DFT results

1. clean W(110), reaction MoCl5 → MoCl4* + Cl* at a full inhibitor layer of aniline (bound by aniline → C6H6N* + ½ H2; 2.0 per nm²), at a gas pressure of 10 Pa, in a 1.48 nm² simulation cell: transition-state theory on rev-vdW-DF2//r²SCAN+rVV10 (remark: not checked against measurements; an unconfirmed saddle; its electronic state is in doubt; other bonds change too; with estimated vibrations) log k$_{b}$ (base 10, backward reaction, s⁻¹) at 400 °C 10.5, log10 γ (γ = reaction probability per collision) at 400 °C 0.0
2. free-standing (111) slab of polar orthorhombic (Pca21) ZrO$_{2}$ with 5 cation layers, c-axis polarization, substitution of 2 Cl for one O on both sides of the slab (1 per side, cell area 46 Å²): PBEsol on r²SCAN+rVV10 geometries (remark: not checked against measurements) energy of the parent bulk crystal relative to the bulk monoclinic (P21/c) phase 52.3 meV per cation
3. Ir(111)-(2×2)-O (θ = 1/4, fcc sites), C atom (in CH3Al; bonded to 3 H and Al) of reacted AlHMe2 (split into CH3Al (on Ir and O), H (on Ir) and CH3 (on O)), at a coverage of 0.98/nm²: PBEsol ΔSCF on r²SCAN+rVV10 geometries (remark: not checked against measurements; other products may be lower) core-level C 1s binding-energy shift (relative to C bonded to 3 H and Al in gaseous AlHMe2, after adding the adsorbate-free surface's work function) -0.86 eV
4. B-O$_{5}$Ta$_{2}$ (C2/c), interstitial Ag: r²SCAN with HSE06 band edges (remark: a lower state may be missing; less sure for a partly filled d or f shell; the host's gap is unsure) (2+/3+) defect level above the top of the valence band 1.15 eV, (2+/3+) defect level below the bottom of the conduction band 3.59 eV, (1+/2+) defect level above the top of the valence band 1.40 eV, (1+/2+) defect level below the bottom of the conduction band 3.35 eV
5. cleavage of fluorine from surface-bound TiF$_{3}$, with TiF$_{2}$ and F both staying adsorbed, on C54-TiSi$_{2}$(111) terminated by silicon: RPBE//rev-vdW-DF2 (remark: the saddle has no imaginary mode on a rigid slab) activation barrier relative to the adsorbed reactant 0.61 eV
6. Al$_{2}$Mg (I4$_{1}$/amd), monocrystalline with (100) top facet, current flow along [010], zero surface specularity: r²SCAN + a Boltzmann size-effect model (remark: not checked against measurements; its bulk resistivity comes from a calculation that missed its lab check) electrical resistivity as a 5 nm thin film at 295 K 11.4 uOhm cm, electrical resistivity as a 10 nm thin film at 295 K 8.49 uOhm cm, electrical resistivity as a 20 nm thin film at 295 K 6.93 uOhm cm
7. Ge, Ag at a substitutional site, spin-polarized, total moment 1 μB at charge state -2 and 0 μB at charge state -3: HSE configuration coordinate displacement ΔQ for the -2/-3 transition 2.53 amu^½ Å, largest atomic displacement between the -2 and -3 charge states 0.09 Å
8. polar orthorhombic HfO$_{2}$ (Pca2$_{1}$), interstitial H, spin-polarized, total moment 0 μB at charge state +1 and 1 μB at charge state 0: DD-r²SCAN + one-dimensional multiphonon theory with HSE06 coupling (remark: one charge is never the lowest (negative U); from an extrapolated curve; other routes probably dominate; near or past the s-wave limit, so it only shows fast capture; such values missed their lab check badly, and real capture can be far faster) direct nonradiative multiphonon electron capture cross section at T = 300 K, initial charge state +1 2.4e-14 cm²
9. an isolated pair of neutral Si and Pd atoms, lowest electronic state found: scalar-relativistic r²SCAN ΔE from the lowest to the next-lowest electronic configuration found at R = 1.4 Å 0.08 eV, ΔE from the lowest to the next-lowest electronic configuration found at R = 1.5 Å 0.26 eV, ΔE from the lowest to the next-lowest electronic configuration found at R = 1.6 Å 0.37 eV, ΔE from the lowest to the next-lowest electronic configuration found at R = 1.8 Å 0.45 eV, ΔE from the lowest to the next-lowest electronic configuration found at R = 2 Å 0.40 eV
10. clean (110)-oriented RuAl surface, C atom (in C12H13Ru; bonded to H, 2 C and Ru, and to Ru of the surface) of reacted (benzene)(1,3-cyclohexadiene)ruthenium (split into C12H13Ru (on Al and Ru) and H (on Ru)), at a coverage of 1.00/nm²: r²SCAN ΔSCF on r²SCAN+rVV10 geometries (remark: not checked against measurements; other products may be lower) core-level C 1s binding-energy shift (relative to C bonded to H, 2 C and Ru in gaseous Ru(C6H6)(chd), 1.42, 1.43 and 2.13 Å from its heavy neighbours, after adding the adsorbate-free surface's work function) -0.29 eV, initial-state part of the C 1s shift (relative to C bonded to H, 2 C and Ru in gaseous Ru(C6H6)(chd), 1.42, 1.43 and 2.13 Å from its heavy neighbours, after adding the adsorbate-free surface's work function) 2.19 eV, final-state (screening) part of the C 1s shift (relative to C bonded to H, 2 C and Ru in gaseous Ru(C6H6)(chd), 1.42, 1.43 and 2.13 Å from its heavy neighbours, after adding the adsorbate-free surface's work function) -2.48 eV
11. the gas-phase reaction AlH2(CH3) → Al(CH3) + H2: transition-state theory on r²SCAN-D4//PBE0-D3(BJ) with Lindemann falloff (remark: the same calculation in ωB97M-V missed its lab check on main-group rates) base-10 logarithm of the reaction rate constant in s⁻¹ at 300 °C in N$_{2}$ at 100 Pa -11.2
12. F occupying the oxygen site in amorphous 2:3:1 In-Ga-Zn oxide, on a threefold-coordinated O site with Ga (1.87, 1.93 Å) and In (2.18 Å) neighbors in the pristine host: DD-PBE0 (remark: a learned potential made the glass; not checked against measurements; one site in one model) (1-/1+) defect level below the bottom of the conduction band -0.90 eV